First-principles data

monoclinic BaMgTeSe (Pm) by LDA → hole effective mass (harmonic mean over directions) 0.273 mₑ, mixing energy relative to BaMgTe2 and BaMgSe2 in the R3m structure 28.69 meV/atom